| crystal | symmetry | system | functional | remark | result |
|---|---|---|---|---|---|
| calcium titanate-type magnesium aluminate | - | Sb-on-Mg substitution, 1/10 substitution | evGW0@r²SCAN | - | calculated HOMO-LUMO energy gap ΔEHL 3.038 eV |
| C15 NbCr2 | Fd-3m | Na-on-Nb substitution, 1/8 substitution | GAM | - | near-Fermi-level density of states (DOS, window half-width ≈ 0.4 eV) 0.909 states/eV per atom |
| Ca2Pd2Ag | C2/m | Cu-on-Ag substitution, 1/6 substitution | vdW-DF2 | doubtful: it includes the strain energy of another functional's geometry | substitution energy 0.12 eV |
| Mg4AuSn | R-3m | Zn substituting for Mg (10-fold site), 1 in 16 | MACE-MPA-0 (machine-learned potential) | - | substitution energy 0.39 eV |